DFT results

## W3TeSe5 (Cmc2_1, no. 36)
r2SCAN+rVV10 results
density: 9.18 g/cm³
energy above competing phases: 15 meV/atom
cohesive energy: 5.09 eV/atom

## LiNpF6 (Fm-3m, no. 225)
DFT (r2SCAN) results
density: 4.37 g/cm³
energy above competing phases: -4 meV/atom
cohesive energy: 4.90 eV/atom

## SrAgBi2 (I4/mmm, no. 139)
r2SCAN+rVV10 results
density: 8.80 g/cm³
energy above competing phases: 58 meV/atom
cohesive energy: 3.04 eV/atom
states at Fermi level: 0.56 per eV per atom

## Li3Sc2P3 (R-3m, no. 166)
DFT (r2SCAN) results
density: 2.71 g/cm³
energy above competing phases: 36 meV/atom
cohesive energy: 4.08 eV/atom
states at Fermi level: 0.05 per eV per atom